Relaxed structures from a DFT study of the reaction Al(CH3)2* → AlCH3* + CH3* (decomposition of an adsorbed fragment; the group's CH3 moves to a surface Si atom that is three or more bonds from its site, and its Al atom bonds to a surface Si atom that is two bonds from its site) at the two atoms of one dimer (Si-Al(CH3)2 and Si-CH3) on otherwise clean Si(001)-2×1

They can include metastable forms and reference structures, such as a clean host or a free molecule. Learned potentials proposed many of the starting structures, and made any amorphous part.

A slab (AlC3H43Si112), relaxed in r2SCAN+rVV10 with the first 64 atoms held:
159
Lattice="15.3748 0 0 0 15.3748 0 0 0 25" pbc="T T F"
H 1.922 0.789 6
H 5.766 0.789 6
H 9.609 0.789 6
H 13.453 0.789 6
H 1.922 3.055 6
H 5.766 3.055 6
H 9.609 3.055 6
H 13.453 3.055 6
H 1.922 4.633 6
H 5.766 4.633 6
H 9.609 4.633 6
H 13.453 4.633 6
H 1.922 6.899 6
H 5.766 6.899 6
H 9.609 6.899 6
H 13.453 6.899 6
H 1.922 8.476 6
H 5.766 8.476 6
H 9.609 8.476 6
H 13.453 8.476 6
H 1.922 10.742 6
H 5.766 10.742 6
H 9.609 10.742 6
H 13.453 10.742 6
H 1.922 12.32 6
H 5.766 12.32 6
H 9.609 12.32 6
H 13.453 12.32 6
H 1.922 14.586 6
H 5.766 14.586 6
H 9.609 14.586 6
H 13.453 14.586 6
Si 1.922 1.922 6.968
Si 5.766 1.922 6.968
Si 9.609 1.922 6.968
Si 13.453 1.922 6.968
Si 1.922 5.766 6.968
Si 5.766 5.766 6.968
Si 9.609 5.766 6.968
Si 13.453 5.766 6.968
Si 1.922 9.609 6.968
Si 5.766 9.609 6.968
Si 9.609 9.609 6.968
Si 13.453 9.609 6.968
Si 1.922 13.453 6.968
Si 5.766 13.453 6.968
Si 9.609 13.453 6.968
Si 13.453 13.453 6.968
Si 0 1.922 8.327
Si 3.844 1.922 8.327
Si 7.687 1.922 8.327
Si 11.531 1.922 8.327
Si 0 5.766 8.327
Si 3.844 5.766 8.327
Si 7.687 5.766 8.327
Si 11.531 5.766 8.327
Si 0 9.609 8.327
Si 3.844 9.609 8.327
Si 7.687 9.609 8.327
Si 11.531 9.609 8.327
Si 0 13.453 8.327
Si 3.844 13.453 8.327
Si 7.687 13.453 8.327
Si 11.531 13.453 8.327
Si 7.651 -0.001 9.699
Si 15.322 -0.001 9.679
Si 3.889 3.847 9.688
Si 7.647 3.847 9.686
Si 11.548 3.846 9.703
Si 15.338 3.841 9.692
Si 3.885 7.682 9.679
Si 7.645 7.685 9.683
Si 11.577 7.68 9.663
Si 15.338 7.686 9.666
Si 3.884 11.534 9.675
Si 7.652 11.532 9.672
Si 11.584 11.542 9.676
Si 15.352 11.535 9.69
Si 3.875 15.373 9.698
Si 11.556 15.37 9.692
Si 1.896 -0.002 10.945
Si 1.915 7.686 10.922
Si 9.624 7.671 10.914
Si 9.618 11.553 10.916
Si 1.93 3.844 10.953
Si 9.582 3.867 10.985
Si 1.941 11.524 10.958
Si 9.606 15.363 10.981
Si 13.446 3.832 11.145
Si 5.774 3.856 11.148
Si 5.76 7.672 11.144
Si 13.458 7.685 11.105
Si 5.767 11.533 11.115
Si 13.466 11.55 11.137
Si 13.442 15.371 11.138
Si 5.766 15.373 11.164
Si 9.681 9.61 12.163
Si 1.915 1.918 12.279
Si 9.599 1.927 12.293
Si 1.942 5.777 12.251
Si 9.548 5.805 12.311
Si 1.972 9.59 12.261
Si 9.609 13.429 12.305
Si 1.917 13.453 12.28
Si 13.438 5.772 12.519
Si 5.755 9.616 12.506
Si 13.466 9.605 12.499
Si 5.767 1.934 12.559
Si 13.446 1.909 12.561
Si 5.769 5.764 12.585
Si 5.764 13.432 12.556
Si 13.439 13.463 12.568
Si 7.862 9.614 13.579
Si 0.097 5.807 13.749
Si 0.116 9.567 13.742
Si 11.435 9.602 13.714
Si 0.099 1.795 13.819
Si 11.419 1.813 13.824
Si 3.737 2.023 13.808
Si 7.785 2.034 13.83
Si 3.711 5.715 13.781
Si 11.411 5.835 13.775
Si 3.744 9.64 13.802
Si 3.74 13.344 13.81
Si 7.776 13.355 13.845
Si 11.398 13.503 13.815
Si 0.1 13.571 13.82
Si 7.786 5.773 13.887
Si 1.014 3.81 14.533
Si 1.029 11.56 14.532
Si 2.86 15.371 14.548
Si 8.684 0.01 14.575
Si 10.51 3.832 14.552
Si 10.849 11.507 14.949
Si 0.793 7.688 14.989
Si 3.2 7.669 15.003
Si 8.372 7.803 15.032
Si 10.782 7.751 15.014
Si 8.451 11.408 15.034
Si 3.224 3.866 15.215
Si 8.302 3.875 15.244
Si 3.242 11.501 15.222
Si 10.903 15.353 15.235
Si 0.636 15.37 15.282
H 11.403 11.456 16.337
H 0.217 7.692 16.368
Al 7.555 9.636 16.5
H 12.627 7.69 16.678
C 11.539 7.758 16.741
H 4.924 7.481 16.773
C 3.836 7.583 16.773
H 3.419 6.71 17.279
H 11.172 6.914 17.328
H 3.572 8.478 17.338
H 11.285 8.681 17.266
H 5.33 10.288 17.537
C 6.251 9.845 17.928
H 5.996 8.921 18.447
H 6.658 10.553 18.656

A slab (AlC3H41Si112), relaxed in r2SCAN+rVV10 with the first 64 atoms held:
157
Lattice="15.3748 0 0 0 15.3748 0 0 0 25" pbc="T T F"
H 1.922 0.789 6
H 5.766 0.789 6
H 9.609 0.789 6
H 13.453 0.789 6
H 1.922 3.055 6
H 5.766 3.055 6
H 9.609 3.055 6
H 13.453 3.055 6
H 1.922 4.633 6
H 5.766 4.633 6
H 9.609 4.633 6
H 13.453 4.633 6
H 1.922 6.899 6
H 5.766 6.899 6
H 9.609 6.899 6
H 13.453 6.899 6
H 1.922 8.476 6
H 5.766 8.476 6
H 9.609 8.476 6
H 13.453 8.476 6
H 1.922 10.742 6
H 5.766 10.742 6
H 9.609 10.742 6
H 13.453 10.742 6
H 1.922 12.32 6
H 5.766 12.32 6
H 9.609 12.32 6
H 13.453 12.32 6
H 1.922 14.586 6
H 5.766 14.586 6
H 9.609 14.586 6
H 13.453 14.586 6
Si 1.922 1.922 6.968
Si 5.766 1.922 6.968
Si 9.609 1.922 6.968
Si 13.453 1.922 6.968
Si 1.922 5.766 6.968
Si 5.766 5.766 6.968
Si 9.609 5.766 6.968
Si 13.453 5.766 6.968
Si 1.922 9.609 6.968
Si 5.766 9.609 6.968
Si 9.609 9.609 6.968
Si 13.453 9.609 6.968
Si 1.922 13.453 6.968
Si 5.766 13.453 6.968
Si 9.609 13.453 6.968
Si 13.453 13.453 6.968
Si 0 1.922 8.327
Si 3.844 1.922 8.327
Si 7.687 1.922 8.327
Si 11.531 1.922 8.327
Si 0 5.766 8.327
Si 3.844 5.766 8.327
Si 7.687 5.766 8.327
Si 11.531 5.766 8.327
Si 0 9.609 8.327
Si 3.844 9.609 8.327
Si 7.687 9.609 8.327
Si 11.531 9.609 8.327
Si 0 13.453 8.327
Si 3.844 13.453 8.327
Si 7.687 13.453 8.327
Si 11.531 13.453 8.327
Si 3.879 -0.001 9.696
Si 7.653 -0.001 9.699
Si 15.323 0 9.678
Si 3.89 3.847 9.687
Si 7.648 3.847 9.685
Si 11.546 3.846 9.702
Si 15.339 3.841 9.692
Si 3.879 7.682 9.682
Si 7.64 7.684 9.681
Si 11.573 7.68 9.662
Si 15.338 7.686 9.667
Si 3.886 11.533 9.675
Si 7.657 11.532 9.675
Si 11.582 11.543 9.676
Si 15.353 11.534 9.691
Si 11.554 15.369 9.693
Si 1.91 7.686 10.934
Si 9.618 7.668 10.911
Si 9.622 11.552 10.926
Si 1.9 15.373 10.94
Si 1.932 3.844 10.952
Si 9.582 3.867 10.985
Si 1.944 11.524 10.958
Si 9.606 15.361 10.985
Si 13.445 3.831 11.142
Si 5.776 3.855 11.146
Si 5.756 7.67 11.142
Si 13.455 7.684 11.102
Si 5.77 11.534 11.115
Si 13.465 11.552 11.135
Si 13.443 15.373 11.136
Si 5.768 -0.001 11.162
Si 9.68 9.605 12.165
Si 1.919 1.915 12.274
Si 9.597 1.927 12.292
Si 1.945 5.774 12.262
Si 9.545 5.804 12.309
Si 1.977 9.592 12.274
Si 9.612 13.427 12.319
Si 1.923 13.455 12.274
Si 13.428 5.772 12.514
Si 5.756 9.615 12.502
Si 13.461 9.606 12.492
Si 5.768 1.935 12.557
Si 13.446 1.911 12.559
Si 5.772 5.762 12.583
Si 5.766 13.435 12.555
Si 13.447 13.465 12.565
Si 7.858 9.607 13.577
Si 0.099 9.574 13.747
Si 11.44 9.593 13.714
Si 0.103 1.796 13.811
Si 11.419 1.82 13.82
Si 3.739 2.026 13.805
Si 7.785 2.037 13.829
Si 3.72 5.711 13.785
Si 0.08 5.801 13.754
Si 11.407 5.836 13.775
Si 3.754 9.644 13.807
Si 3.742 13.345 13.806
Si 11.414 13.518 13.822
Si 0.107 13.573 13.813
Si 7.787 5.771 13.888
Si 7.773 13.357 13.851
Si 1.015 3.812 14.529
Si 10.505 3.834 14.548
Si 1.029 11.56 14.532
Si 2.865 15.373 14.547
Si 8.681 0.013 14.571
Si 0.82 7.688 14.924
Si 10.831 11.511 14.888
Si 3.221 7.669 15.003
Si 10.781 7.748 15.02
Si 8.371 7.8 15.032
Si 8.453 11.406 15.031
Si 3.227 3.864 15.219
Si 8.3 3.875 15.247
Si 3.245 11.505 15.225
Si 10.9 15.365 15.233
Si 0.64 15.372 15.276
Al 7.561 9.632 16.501
H 12.621 7.674 16.693
C 11.532 7.751 16.749
H 4.923 7.468 16.793
C 3.836 7.575 16.778
H 3.406 6.703 17.274
H 11.156 6.911 17.336
H 3.566 8.469 17.342
H 11.282 8.678 17.269
H 5.324 10.274 17.521
C 6.248 9.845 17.921
H 6.001 8.923 18.447
H 6.643 10.564 18.645
